DFT results

According to DFT (r2SCAN), a lithium–oxygen defect pair (Liᵢ–Oᵢ) in diamond cubic elemental silicon (charge +1, Cs symmetry, local vibrational mode: the 3rd highest of 4, mainly a stretch of O-Li) has a displacement angle θ relative to ⟨100⟩ (defect Li) of 26 °.